DFT results

PuKN2 [R-3m] by DFT (r2SCAN) -> 2p-projected electron count per N site in the occupied bands 3.8, DOS-weighted average of E − EF over occupied N 2p states -2.66 eV
IrRh5Mg4 [P4/mmm] by DFT (r2SCAN) -> 4d-projected electron count per Rh site in the occupied bands 8.7, DOS-weighted average of E − EF over occupied Rh 4d states -2.13 eV, 5d-projected electron count per Ir site in the occupied bands 7.8, DOS-weighted average of E − EF over occupied Ir 5d states -3.36 eV
Cu2O [I41/amd] by DFT (r2SCAN) -> 3d-projected electron count per Cu site in the occupied bands 9.6, DOS-weighted average of E − E_VBM over occupied Cu 3d states -2.21 eV, 2p-projected electron count per O site in the occupied bands 5.2, DOS-weighted average of E − E_VBM over occupied O 2p states -5.41 eV
Au2ScGe [Cmcm] by DFT (r2SCAN) -> 3d-projected electron count per Sc site in the occupied bands 1.8, DOS-weighted average of E − EF over occupied Sc 3d states -2.37 eV, 5d-projected electron count per Au site in the occupied bands 9.6, DOS-weighted average of E − EF over occupied Au 5d states -5.23 eV, 4s-projected electron count per Ge site in the occupied bands 1.6, DOS-weighted average of E − EF over occupied Ge 4s states -9.14 eV
GdB2C2 [P4/mbm] by DFT (r2SCAN) -> 5d-projected electron count per Gd site in the occupied bands 1.8, DOS-weighted average of E − EF over occupied Gd 5d states -4.57 eV, 4f-projected electron count per Gd site in the occupied bands 7.1, DOS-weighted average of E − EF over occupied Gd 4f states -5.53 eV, 2p-projected electron count per B site in the occupied bands 2.2, 2p-projected electron count per C site in the occupied bands 3.4
Ru4CeP12 [Im-3] by DFT (r2SCAN) -> 5d-projected electron count per Ce site in the occupied bands 2.2, DOS-weighted average of E − E_VBM over occupied Ce 5d states -4.11 eV, 4f-projected electron count per Ce site in the occupied bands 1.2, DOS-weighted average of E − E_VBM over occupied Ce 4f states -0.74 eV, 4d-projected electron count per Ru site in the occupied bands 7.4, DOS-weighted average of E − E_VBM over occupied Ru 4d states -2.49 eV
Cd2Cs2S3 [C2/m] by r²SCAN+rVV10 -> 5p-projected electron count per Cs site in the occupied bands 6.0, DOS-weighted average of E − E_VBM over occupied Cs 5p states -8.14 eV, 4d-projected electron count per Cd site in the occupied bands 10, DOS-weighted average of E − E_VBM over occupied Cd 4d states -7.92 eV, 3p-projected electron count per S site in the occupied bands 5.3, DOS-weighted average of E − E_VBM over occupied S 3p states -1.66 eV
Rb3SrPb2F9 [P-3m1] by DFT (r2SCAN) -> 2p-projected electron count per F site in the occupied bands 5.7, DOS-weighted average of E − E_VBM over occupied F 2p states -3.25 eV
GeSbS [C2/m] by r²SCAN+rVV10 -> 4s-projected electron count per Ge site in the occupied bands 1.4, DOS-weighted average of E − EF over occupied Ge 4s states -9.14 eV, 4p-projected electron count per Ge site in the occupied bands 2.4, 5s-projected electron count per Sb site in the occupied bands 1.8, DOS-weighted average of E − EF over occupied Sb 5s states -8.53 eV, 5p-projected electron count per Sb site in the occupied bands 3.1
HfZrAuN [Cmcm] by DFT (r2SCAN) -> 5d-projected electron count per Hf site in the occupied bands 2.8, DOS-weighted average of E − EF over occupied Hf 5d states -3.01 eV, 4d-projected electron count per Zr site in the occupied bands 2.8, DOS-weighted average of E − EF over occupied Zr 4d states -2.96 eV, 5d-projected electron count per Au site in the occupied bands 9.5, DOS-weighted average of E − EF over occupied Au 5d states -5.10 eV
Ga2Mn3Dy3Si [P-62m] by DFT (r2SCAN) -> 4p-projected electron count per Ga site in the occupied bands 2.7, DOS-weighted average of E − EF over occupied Ga 4p states -1.71 eV, 3p-projected electron count per Si site in the occupied bands 3.5, DOS-weighted average of E − EF over occupied Si 3p states -3.03 eV
ordered Cs0.8Rb0.2Br [Immm] by r²SCAN+rVV10 -> 5p-projected electron count per Cs site in the occupied bands 6.0, DOS-weighted average of E − E_VBM over occupied Cs 5p states -6.23 eV, 4p-projected electron count per Rb site in the occupied bands 6.0, DOS-weighted average of E − E_VBM over occupied Rb 4p states -8.83 eV, 4p-projected electron count per Br site in the occupied bands 5.8, DOS-weighted average of E − E_VBM over occupied Br 4p states -0.30 eV
Ge11Si18As3 [P1] by DFT (r2SCAN) -> 4s-projected electron count per As site in the occupied bands 1.6, DOS-weighted average of E − EF over occupied As 4s states -12.11 eV, 4p-projected electron count per As site in the occupied bands 3.4, DOS-weighted average of E − EF over occupied As 4p states -4.63 eV
C14H8Mn2N2O10 [P21/c] by r²SCAN+rVV10 -> 2p-projected electron count per N site in the occupied bands 3.3, DOS-weighted average of E − E_VBM over occupied N 2p states -5.45 eV, 1s-projected electron count per H site in the occupied bands 0.5, DOS-weighted average of E − E_VBM over occupied H 1s states -7.78 eV, 3d-projected electron count per Mn site in the occupied bands 5.2, DOS-weighted average of E − E_VBM over occupied Mn 3d states -1.50 eV
BiY3O3 [C2/m] by DFT (r2SCAN) -> 4d-projected electron count per Y site in the occupied bands 1.4, DOS-weighted average of E − E_VBM over occupied Y 4d states -5.18 eV, 6s-projected electron count per Bi site in the occupied bands 1.6, DOS-weighted average of E − E_VBM over occupied Bi 6s states -11.22 eV, 6p-projected electron count per Bi site in the occupied bands 4.0, DOS-weighted average of E − E_VBM over occupied Bi 6p states -2.57 eV
CuBrCl3 [P-1] by r²SCAN+rVV10 -> 3d-projected electron count per Cu site in the occupied bands 9.3, DOS-weighted average of E − EF over occupied Cu 3d states -3.09 eV, 4p-projected electron count per Br site in the occupied bands 4.9, DOS-weighted average of E − EF over occupied Br 4p states -2.19 eV, 3p-projected electron count per Cl site in the occupied bands 5.4, DOS-weighted average of E − EF over occupied Cl 3p states -2.60 eV
SnIn3Y2 [Pmm2] by DFT (r2SCAN) -> 4d-projected electron count per Y site in the occupied bands 2.2, DOS-weighted average of E − EF over occupied Y 4d states -2.24 eV, 5s-projected electron count per In site in the occupied bands 1.1, DOS-weighted average of E − EF over occupied In 5s states -6.30 eV, 5p-projected electron count per In site in the occupied bands 2.1, DOS-weighted average of E − EF over occupied In 5p states -3.31 eV
Al2Ni7Y3 [R-3m] by DFT (r2SCAN) -> 4d-projected electron count per Y site in the occupied bands 2.3, DOS-weighted average of E − EF over occupied Y 4d states -2.50 eV, 3d-projected electron count per Ni site in the occupied bands 8.9, DOS-weighted average of E − EF over occupied Ni 3d states -2.03 eV, 3p-projected electron count per Al site in the occupied bands 2.4, DOS-weighted average of E − EF over occupied Al 3p states -3.60 eV
FeZrHf2 [Cmcm] by DFT (r2SCAN) -> 5d-projected electron count per Hf site in the occupied bands 3.1, DOS-weighted average of E − EF over occupied Hf 5d states -1.77 eV, 4d-projected electron count per Zr site in the occupied bands 3.1, DOS-weighted average of E − EF over occupied Zr 4d states -1.59 eV, 3d-projected electron count per Fe site in the occupied bands 6.9, DOS-weighted average of E − EF over occupied Fe 3d states -2.04 eV
Zn2BaF6 [P-31m] by DFT (r2SCAN) -> 5p-projected electron count per Ba site in the occupied bands 6.0, DOS-weighted average of E − E_VBM over occupied Ba 5p states -9.34 eV, 3d-projected electron count per Zn site in the occupied bands 10, DOS-weighted average of E − E_VBM over occupied Zn 3d states -2.68 eV, 2p-projected electron count per F site in the occupied bands 5.8, DOS-weighted average of E − E_VBM over occupied F 2p states -2.37 eV
CuTmPbSe3 [Pnma] by DFT (r2SCAN) -> 6s-projected electron count per Pb site in the occupied bands 2.0, DOS-weighted average of E − E_VBM over occupied Pb 6s states -7.84 eV, 6p-projected electron count per Pb site in the occupied bands 1.5, 5d-projected electron count per Tm site in the occupied bands 1.9, 3d-projected electron count per Cu site in the occupied bands 9.7, DOS-weighted average of E − E_VBM over occupied Cu 3d states -1.95 eV
Ba6RhPdIn [P312] by DFT (r2SCAN) -> 5s-projected electron count per In site in the occupied bands 1.8, DOS-weighted average of E − EF over occupied In 5s states -5.07 eV, 5p-projected electron count per In site in the occupied bands 3.1, DOS-weighted average of E − EF over occupied In 5p states -0.79 eV
Fe4ThP2 [Pnnm] by DFT (r2SCAN) -> 3p-projected electron count per P site in the occupied bands 3.8, DOS-weighted average of E − EF over occupied P 3p states -4.67 eV
MnNi2GeO6 [R3] by r²SCAN+U -> 4p-projected electron count per Ge site in the occupied bands 0.9, DOS-weighted average of E − E_VBM over occupied Ge 4p states -5.85 eV, 2p-projected electron count per O site in the occupied bands 5.1, DOS-weighted average of E − E_VBM over occupied O 2p states -3.75 eV